Simulation summary

CoPdNi2In (P3m1); DFT-LDA; net magnetization: 0.53 μ_B/atom
hexagonal gadolinium sesquioxide (P-3m1), (10-10)-plane biaxial strain: -3.6%; HSE06 hybrid DFT; net magnetization: 2.80 μ_B/atom